DFT results

formula	symmetry	system	theory	result
CaScIn6	P4/mmm	neutral Sc vacancy, 32-atom cell	mBEEF	D(E) averaged from about 0.4 eV below to about 0.4 eV above EF 0.471 states/eV per atom
tetragonal CuNiZr4	I422	-	hybrid DFT (HSE06)	theoretical band gap 0.00 eV